First-principles data

LuUCN (P4/mmm) was studied in DFT (r2SCAN), where its formation energy equals -1.14 eV per atom.